PBE0-D3(BJ)//ωB97X-D3(BJ) gives gaseous BCl2(NH3) (name: amminedichloroboron) (remark: not checked against measurements; this method's vertical and adiabatic electronic energies are in an impossible order, so at least one is poor) a vertical electron affinity of 0.22 eV and an adiabatic electron affinity EA_ad (anion fragments into a weakly bound complex) of 0.25 eV.